DFT results

MgSiN2 in P-4m2
functional: DFT-r2SCAN
magnetization M: 0.0 Bohr magnetons per atom

CaCoO₃ in Pnma
functional: DFT-r2SCAN
magnetization M: 0.2 Bohr magnetons per atom

Bi₂OS₂ in P4/nmm
functional: DFT-r2SCAN
magnetization M: 0.0 Bohr magnetons per atom

Mg₂Mo₃O₁₂Sr in R-3c
functional: DFT-r2SCAN
magnetization M: 0.0 Bohr magnetons per atom

CrGeO₄ in Cmmm
functional: DFT-r2SCAN
magnetization M: 0.3 Bohr magnetons per atom

C₅Ti₂V₃ in C2/m
functional: DFT-r2SCAN
magnetization M: 0.0 Bohr magnetons per atom

KAcTe2 in R-3m
functional: r2SCAN+rVV10
magnetization M: 0.0 Bohr magnetons per atom

MgNi2Pb in Fm-3m
functional: DFT-r2SCAN
magnetization M: 0.0 Bohr magnetons per atom

CoHg₂MoO₆ in P-1
functional: r2SCAN+U
magnetization M: 0.0 Bohr magnetons per atom

CuPt₂ in P-3m1
functional: optB86b-vdW
magnetization M: 0.0 Bohr magnetons per atom

OsW2Te4 in P-1
functional: DFT-r2SCAN
magnetization M: 0.0 Bohr magnetons per atom

Na₂S₃Zr in C2/m
functional: B3LYP
magnetization M: 0.0 Bohr magnetons per atom

N₃Tb₄Y in R-3m
functional: DFT-r2SCAN
remark: 4f moments left out
magnetization M: 0.0 Bohr magnetons per atom

K3C4S in P-3m1
functional: r2SCAN+rVV10
magnetization M: 0.0 Bohr magnetons per atom

Mg3TeO6 in R3
functional: DFT-r2SCAN
magnetization M: 0.0 Bohr magnetons per atom

AsLaS in Pnma
functional: r2SCAN+D4
magnetization M: 0.0 Bohr magnetons per atom

BaF₆Si in R-3
functional: DFT-r2SCAN
magnetization M: 0.0 Bohr magnetons per atom

Bi₂₈K₄Sn₁₁Sr₂₈ in P222
functional: r2SCAN+rVV10
magnetization M: 0.0 Bohr magnetons per atom

DyCuCd in P-62m
functional: DFT-r2SCAN
remark: 4f moments left out
magnetization M: 0.0 Bohr magnetons per atom

AgInSb₂Se₄Te₂Tl₂ in P-3m1
functional: DFT-r2SCAN
magnetization M: 0.0 Bohr magnetons per atom

ZnO in F-43m
functional: DFT-HSE06
magnetization M: 0.0 Bohr magnetons per atom
observed: ZnO (P63mc): saturation moment per atom 0.0045 μB (298 K, defect-induced, 480 nm sputtered oxygen-tuned film; thicker films diamagnetic, SQUID magnetometry)

Pr2MgNiO6 in P21/c
functional: DFT-r2SCAN
remark: 4f moments left out
magnetization M: 0.0 Bohr magnetons per atom

RhSeSi in P2₁/c
functional: r2SCAN+rVV10
magnetization M: 0.0 Bohr magnetons per atom

OSi₈Y in R-3m
functional: DFT-r2SCAN
magnetization M: 0.0 Bohr magnetons per atom

alpha-CW
functional: DFT-PBEsol
magnetization M: 0.0 Bohr magnetons per atom

As₂B₅O₂₆P₄PtV in P2
functional: DFT-r2SCAN
magnetization M: 0.0 Bohr magnetons per atom

CdIn in P6₃/mmc
functional: r2SCAN+rVV10
magnetization M: 0.0 Bohr magnetons per atom

AlGa₃N₄ in P6₃mc
functional: DFT-r2SCAN
magnetization M: 0.0 Bohr magnetons per atom

Mn₇O₂₂Sr₈ in Cmce
functional: r2SCAN+U
magnetization M: 0.0 Bohr magnetons per atom

K2PdP2 in Cmcm
functional: r2SCAN+rVV10
magnetization M: 0.0 Bohr magnetons per atom

DyMg₂S₃ in P-3m1
functional: r2SCAN+rVV10
remark: 4f moments left out
magnetization M: 0.0 Bohr magnetons per atom

B₃Ni₁₂P in Pm
functional: DFT-PBEsol
magnetization M: 0.0 Bohr magnetons per atom